crystal, space group, system, theory, remark, work function φ [eV]
Zr2Ta3C5, I4/mmm, "(110)-oriented surface, 9.1 Å film", optB86b-vdW, -, 3.7
ordered HfZr0.5Ti0.5N, Amm2, "(010)-oriented surface, 15.0 Å film", MS-PBEl, -, 3.5
Y5RuAg4, P4/mmm, "(110)-oriented surface, 9.9 Å film", HSE06 hybrid DFT, -, 3.3
Cu3SbTe4, I-42m, "(100)-oriented surface, 6.0 Å film", DFT-LDA, -, 5.1
YSc2Ir3, P4/mmm, "(110)-oriented surface, 9.2 Å film", GGA-PBEsol, -, 4.0
ordered CoGa0.8Al0.2, P4/mmm, "(101)-oriented surface, 5.6 Å film", HSE06 hybrid DFT, doubtful, 4.0
TaNiGe, Pnma, "(001)-oriented surface, 10.7 Å film", r2SCAN meta-GGA, -, 4.3
Al5Se8, F-43m, "(001)-oriented surface, 10.4 Å film", r2SCAN meta-GGA, -, 5.9
SrScP, -, "(100)-cut slab, about 10 Å thick (on the ordered crystal's own axes), with Y for the outermost Sc", HSE06 hybrid DFT, -, 2.8
Cr2Rh3Zn, P4/mmm, "(101)-oriented surface, 8.5 Å film", HSE06 hybrid DFT, -, 4.0
L12 YPd3, -, "(111)-oriented surface, 7.0 Å film", GGA-PBEsol, -, 4.2
Pd2NiF8, C2/m, "(100)-oriented surface, 4.5 Å film", HSE06 hybrid DFT, not the ground state, 8.1